crystal; functional; calculated min. direct gap [eV]
defect chalcopyrite Al2CdTe4; HSE06 hybrid DFT; 2.527